Calculated properties

Task: estimate the r2SCAN on rescaled PBEsol geometries result for an unsupported (110) film with a thickness of 2.4 nm, made of cubic CoAl [Pm3̄m, #221] (12-atomic-layer film with current flowing along [11̄0] at 300 K) (remark: not checked against measurements).
Answer: ballistic conductance per width (Fermi level shifted by -0.2 eV) 12.1 G₀/nm, ballistic conductance per width (Fermi level shifted by -0.1 eV) 11.5 G₀/nm, ballistic conductance per width (Fermi level shifted by +0.1 eV) 10.9 G₀/nm and ballistic conductance per width (Fermi level shifted by +0.2 eV) 13.8 G₀/nm

Task: estimate the r2SCAN result for an unsupported (110) film with a thickness of 0.68 nm, made of cubic Ir [Fm3̄m, #225] (thickness: 5 atomic layers, top-side adsorbate: ordered F at 9.5 atoms/nm², temperature: 300 K, transport direction: [001]) (remark: not checked against measurements; magnetic here, unlike the bulk, perhaps spuriously; functionals differ widely on its moments).
Answer: ballistic conductance per width (Fermi level shifted by -0.2 eV) 7.97 G₀/nm, ballistic conductance per width (Fermi level shifted by -0.1 eV) 7.93 G₀/nm, ballistic conductance per width (Fermi level shifted by +0.1 eV) 8.16 G₀/nm and ballistic conductance per width (Fermi level shifted by +0.2 eV) 7.92 G₀/nm

Q: What does r2SCAN give for an unsupported (110) film with a thickness of 1.13 nm, made of cubic CoSi₂ [Fm3̄m, #225] (6-atomic-layer film with current flowing along [001] at 300 K) (remark: not checked against measurements)?
A: The ballistic conductance per width is 5.46 G₀/nm, the ballistic conductance per cross-sectional area is 0.375 ×10¹⁵ S/m², the ratio to the bulk's ballistic conductance per area is 0.474 and the ratio to the bulk's conductivity (at the same constant relaxation time) is 0.212.

Task: estimate the PBEsol on rescaled r2SCAN geometries result for an unsupported (110) film with a thickness of 0.94 nm, made of cubic Ta [Im3̄m, #229] (4-atomic-layer film with current flowing along [11̄1̄] at 300 K) (remark: not checked against measurements).
Answer: ballistic conductance per width 16.2 G₀/nm, ballistic conductance per cross-sectional area 1.35 ×10¹⁵ S/m², ratio to the bulk's ballistic conductance per area 0.751 and ratio to the bulk's conductivity (at the same constant relaxation time) 0.595

Task: estimate the RPBE on rescaled r2SCAN geometries result for a free-standing 1.84 nm thick (100) film of Al3Sc [Pm-3m] (9 atomic layers, both faces Al-terminated, 300 K, current along [010]) (remark: not checked against measurements).
Answer: ballistic conductance per width (Fermi level shifted by -0.2 eV) 13.5 G₀/nm, ballistic conductance per width (Fermi level shifted by -0.1 eV) 12.5 G₀/nm, ballistic conductance per width (Fermi level shifted by +0.1 eV) 10.9 G₀/nm and ballistic conductance per width (Fermi level shifted by +0.2 eV) 11.7 G₀/nm

Task: estimate the RPBE on rescaled r2SCAN geometries result for an unsupported (100) film with a thickness of 0.77 nm, made of orthorhombic NiSi [Pnma, #62] (12 atomic layers thick, terminated on each side by Si 0.87 Å above the next Ni plane before relaxation, ordered top-side N adsorption at 5.4×10¹⁴ atoms/cm², [001] transport at 300 K) (remark: not checked against measurements; partly reconstructed from the ideal cut).
Answer: ballistic conductance per width (Fermi level shifted by -0.2 eV) 2.42 G₀/nm, ballistic conductance per width (Fermi level shifted by -0.1 eV) 2.03 G₀/nm, ballistic conductance per width (Fermi level shifted by +0.1 eV) 3.19 G₀/nm and ballistic conductance per width (Fermi level shifted by +0.2 eV) 3.75 G₀/nm

Task: estimate the r2SCAN result for an unsupported (111) film with a thickness of 2.27 nm, made of cubic Cu [Fm3̄m, #225] (11-atomic-layer film with current flowing along [101̄] at 300 K) (remark: not checked against measurements).
Answer: ballistic conductance per width 34.6 G₀/nm, ballistic conductance per cross-sectional area 1.18 ×10¹⁵ S/m², ratio to the bulk's ballistic conductance per area 1.01 and ratio to the bulk's conductivity (at the same constant relaxation time) 0.945

Task: estimate the RPBE on rescaled r2SCAN geometries result for an unsupported (110) film with a thickness of 1.8 nm, made of cubic TiN [Fm3̄m, #225] (12-atomic-layer film with current flowing along [11̄0] at 300 K) (remark: not checked against measurements; functionals differ widely on its moments).
Answer: ballistic conductance per width 18.6 G₀/nm, ballistic conductance per cross-sectional area 0.795 ×10¹⁵ S/m², ratio to the bulk's ballistic conductance per area 0.646 and ratio to the bulk's conductivity (at the same constant relaxation time) 0.411

Q: What does PBEsol + non-self-consistent spin-orbit coupling on rescaled r2SCAN geometries give for a free-standing 0.8 nm thick (0001) film of MoP [P-6m2] (5 atomic layers, both faces Mo-terminated, 300 K, current along [11-20]) (remark: not checked against measurements; functionals differ widely on its moments)?
A: The ballistic conductance per width (Fermi level shifted by -0.2 eV) is 9.48 G₀/nm, the ballistic conductance per width (Fermi level shifted by -0.1 eV) is 9.66 G₀/nm, the ballistic conductance per width (Fermi level shifted by +0.1 eV) is 8.80 G₀/nm and the ballistic conductance per width (Fermi level shifted by +0.2 eV) is 5.93 G₀/nm.

Task: estimate the PBEsol on rescaled r2SCAN geometries result for a free-standing 1.9 nm thick (10-10) film of Os [P63/mmc] (16 atomic layers, both faces Os-terminated and cut 0.79 Å above the next layer, 300 K, current along [0001]) (remark: not checked against measurements; functionals differ widely on its moments).
Answer: ballistic conductance per width (Fermi level shifted by -0.2 eV) 25.9 G₀/nm, ballistic conductance per width (Fermi level shifted by -0.1 eV) 24.3 G₀/nm, ballistic conductance per width (Fermi level shifted by +0.1 eV) 25.2 G₀/nm and ballistic conductance per width (Fermi level shifted by +0.2 eV) 25.3 G₀/nm

Q: What does RPBE on rescaled r2SCAN geometries give for a free-standing 0.38 nm thick (110) film of NiSi2 [Fm-3m] (2 atomic layers, 300 K, current along [1-10]) (remark: not checked against measurements)?
A: The ballistic conductance per width (Fermi level shifted by -0.2 eV) is 2.28 G₀/nm, the ballistic conductance per width (Fermi level shifted by -0.1 eV) is 2.16 G₀/nm, the ballistic conductance per width (Fermi level shifted by +0.1 eV) is 2.87 G₀/nm and the ballistic conductance per width (Fermi level shifted by +0.2 eV) is 3.58 G₀/nm.

Q: What does RPBE on rescaled r2SCAN geometries give for an unsupported (001) film with a thickness of 1.17 nm, made of tetragonal WSi₂ [I4/mmm, #139] (9-atomic-layer slab, both surfaces Si-terminated, unrelaxed spacing of 1.29 Å to the subsurface W layer, T = 300 K, transport along [110]) (remark: not checked against measurements)?
A: The ballistic conductance per width (Fermi level shifted by -0.2 eV) is 7.22 G₀/nm, the ballistic conductance per width (Fermi level shifted by -0.1 eV) is 5.71 G₀/nm, the ballistic conductance per width (Fermi level shifted by +0.1 eV) is 7.66 G₀/nm and the ballistic conductance per width (Fermi level shifted by +0.2 eV) is 8.83 G₀/nm.

Q: What does PBEsol on rescaled r2SCAN geometries give for an unsupported (110) film with a thickness of 0.64 nm, made of cubic IrAl [Pm3̄m, #221] (thickness: 3 atomic layers, top-side adsorbate: ordered N at 7.9 atoms/nm², temperature: 300 K, transport direction: [001]) (remark: not checked against measurements)?
A: The ballistic conductance per width (Fermi level shifted by -0.2 eV) is 9.41 G₀/nm, the ballistic conductance per width (Fermi level shifted by -0.1 eV) is 7.84 G₀/nm, the ballistic conductance per width (Fermi level shifted by +0.1 eV) is 7.46 G₀/nm and the ballistic conductance per width (Fermi level shifted by +0.2 eV) is 6.78 G₀/nm.

Task: estimate the RPBE on rescaled r2SCAN geometries result for an unsupported (001) film with a thickness of 1.77 nm, made of tetragonal NbAs [I4₁md, #109] (12-atomic-layer asymmetric slab, ordered N adsorption on the Nb-terminated top side at 8.3 × 10¹⁴ atoms/cm², 300 K, conduction along the high-conductance in-plane <100> axis) (remark: not checked against measurements).
Answer: ballistic conductance per width (Fermi level shifted by -0.2 eV) 9.37 G₀/nm, ballistic conductance per width (Fermi level shifted by -0.1 eV) 9.02 G₀/nm, ballistic conductance per width (Fermi level shifted by +0.1 eV) 5.22 G₀/nm and ballistic conductance per width (Fermi level shifted by +0.2 eV) 4.61 G₀/nm

Task: estimate the RPBE on rescaled r2SCAN geometries result for an unsupported (110) film with a thickness of 4 nm, made of cubic RhAl [Pm3̄m, #221] (19-atomic-layer film with current flowing along [11̄0] at 300 K) (remark: not checked against measurements).
Answer: ballistic conductance per width (Fermi level shifted by -0.2 eV) 17.9 G₀/nm, ballistic conductance per width (Fermi level shifted by -0.1 eV) 18.2 G₀/nm, ballistic conductance per width (Fermi level shifted by +0.1 eV) 21.1 G₀/nm and ballistic conductance per width (Fermi level shifted by +0.2 eV) 25.5 G₀/nm

Task: estimate the r2SCAN result for an unsupported (110) film with a thickness of 1.13 nm, made of tetragonal CuAl₂ [I4/mcm, #140] (11-atomic-layer slab, both surfaces Al-terminated, unrelaxed spacing of 0.77 Å to the subsurface Cu layer, T = 300 K, transport along [001]) (remark: not checked against measurements).
Answer: ballistic conductance per width (Fermi level shifted by -0.2 eV) 14.3 G₀/nm, ballistic conductance per width (Fermi level shifted by -0.1 eV) 13.7 G₀/nm, ballistic conductance per width (Fermi level shifted by +0.1 eV) 13.8 G₀/nm and ballistic conductance per width (Fermi level shifted by +0.2 eV) 14.8 G₀/nm

Task: estimate the PBEsol on rescaled r2SCAN geometries result for an unsupported (100) film with a thickness of 0.24 nm, made of cubic PtAl [P2₁3, #198] (slab of 2 atomic layers ending in Al/Pt on each side, both truncated 0.92 Å above the next Al/Pt plane, 300 K, current flow along the in-plane <100> axis of lower conductance) (remark: not checked against measurements).
Answer: ballistic conductance per width 4.13 G₀/nm, ballistic conductance per cross-sectional area 1.31 ×10¹⁵ S/m², ratio to the bulk's ballistic conductance per area 6.29 and ratio to the bulk's conductivity (at the same constant relaxation time) 12.1

Task: estimate the RPBE on rescaled r2SCAN geometries result for an unsupported (111) film with a thickness of 1.12 nm, made of cubic RuAl [Pm3̄m, #221] (13 atomic layers, Al-terminated on both sides, ordered N adlayer of 6.5 atoms/nm² on the top surface, T = 300 K, transport along [12̄1]) (remark: not checked against measurements).
Answer: ballistic conductance per width (Fermi level shifted by -0.2 eV) 10.9 G₀/nm, ballistic conductance per width (Fermi level shifted by -0.1 eV) 9.52 G₀/nm, ballistic conductance per width (Fermi level shifted by +0.1 eV) 7.17 G₀/nm and ballistic conductance per width (Fermi level shifted by +0.2 eV) 5.80 G₀/nm

Task: estimate the RPBE on rescaled r2SCAN geometries result for a free-standing 0.61 nm thick (110) film of NiAl [Pm-3m] (3 atomic layers, with 8.6 Cl atoms/nm² adsorbed in an ordered layer on the top face, 300 K, current along [1-10]) (remark: not checked against measurements; the adsorbed atoms are so close that they probably repel and overlap).
Answer: ballistic conductance per width (Fermi level shifted by -0.2 eV) 3.94 G₀/nm, ballistic conductance per width (Fermi level shifted by -0.1 eV) 4.18 G₀/nm, ballistic conductance per width (Fermi level shifted by +0.1 eV) 5.58 G₀/nm and ballistic conductance per width (Fermi level shifted by +0.2 eV) 6.00 G₀/nm

Task: estimate the r2SCAN result for an unsupported (110) film with a thickness of 1.75 nm, made of cubic Rh [Fm3̄m, #225] (13-atomic-layer film with current flowing along [001] at 300 K) (remark: not checked against measurements; magnetic here, unlike the bulk, perhaps spuriously; functionals differ widely on its moments).
Answer: ballistic conductance per width (Fermi level shifted by -0.2 eV) 31.2 G₀/nm, ballistic conductance per width (Fermi level shifted by -0.1 eV) 28.0 G₀/nm, ballistic conductance per width (Fermi level shifted by +0.1 eV) 26.6 G₀/nm and ballistic conductance per width (Fermi level shifted by +0.2 eV) 27.7 G₀/nm

Q: What does RPBE on rescaled r2SCAN geometries give for an unsupported (001) film with a thickness of 3.13 nm, made of tetragonal MoSi₂ [I4/mmm, #139] (24-atomic-layer slab, both surfaces Si-terminated, unrelaxed spacing of 1.29 Å to the subsurface Mo layer, T = 300 K, transport along [010]) (remark: not checked against measurements)?
A: The ballistic conductance per width is 6.97 G₀/nm, the ballistic conductance per cross-sectional area is 0.171 ×10¹⁵ S/m², the ratio to the bulk's ballistic conductance per area is 1.53 and the ratio to the bulk's conductivity (at the same constant relaxation time) is 1.33.

Task: estimate the PBEsol on rescaled r2SCAN geometries result for an unsupported (110) film with a thickness of 1.12 nm, made of cubic Mo [Im3̄m, #229] (thickness: 5 atomic layers, top-side adsorbate: ordered F at 7.1 atoms/nm², temperature: 300 K, transport direction: [11̄1̄]) (remark: not checked against measurements).
Answer: ballistic conductance per width 15.6 G₀/nm, ballistic conductance per cross-sectional area 1.09 ×10¹⁵ S/m², ratio to the bulk's ballistic conductance per area 0.844, ratio to the bulk's conductivity (at the same constant relaxation time) 0.578 and ratio to the clean film's ballistic conductance (along the same crystal direction) 0.766

Q: What does r2SCAN give for an unsupported (100) film with a thickness of 0.64 nm, made of tetragonal Mo₂N [I4₁/amd, #141] (3-atomic-layer film with current flowing along [001] at 300 K) (remark: not checked against measurements)?
A: The ballistic conductance per width (Fermi level shifted by -0.2 eV) is 3.57 G₀/nm, the ballistic conductance per width (Fermi level shifted by -0.1 eV) is 4.07 G₀/nm, the ballistic conductance per width (Fermi level shifted by +0.1 eV) is 3.18 G₀/nm and the ballistic conductance per width (Fermi level shifted by +0.2 eV) is 4.33 G₀/nm.

Task: estimate the RPBE on rescaled r2SCAN geometries result for an unsupported (0001) film with a thickness of 1.71 nm, made of hexagonal Ru [P6₃/mmc, #194] (thickness: 8 atomic layers, top-side adsorbate: ordered N at 7.9 atoms/nm², temperature: 300 K, transport direction: [11̄00]) (remark: not checked against measurements).
Answer: ballistic conductance per width 28.4 G₀/nm, ballistic conductance per cross-sectional area 1.28 ×10¹⁵ S/m², ratio to the bulk's ballistic conductance per area 0.923, ratio to the bulk's conductivity (at the same constant relaxation time) 0.644 and ratio to the clean film's ballistic conductance (along the same crystal direction) 0.867